r²SCAN with HSE06 band edges run on Sr2YTaO6 (strontium yttrium tantalate) (No. 14), point defect Ni_Ta finished: E(-2/-3) - E_VBM = 3.19 eV, E_CBM - E(-2/-3) = 2.28 eV